Calculated properties

A neutral interstitial Li atom (Liᵢ) in TiSn₂Se₆ (P-3m1) (36-atom host supercell, chemical potentials taken from the elemental phases) was studied in PBE+D3(BJ), where its formation enthalpy equals -1.8 eV.

MoSBr (F-43m) was studied in GGA-PBE, where its calculated largest gap near E_F equals 0.779 eV and its calculated ε(lowest unoccupied) − ε(highest occupied) equals 0.779 eV.

Within HSE03, cesium hexachloropalladate (Cs₂PdCl₆) (Fm-3m) is found to have a calculated band gap E_g of 2.3 eV.

InAlO₃ (R3) was studied in r²SCAN, where its cell volume per atom equals 11 Å^3/atom.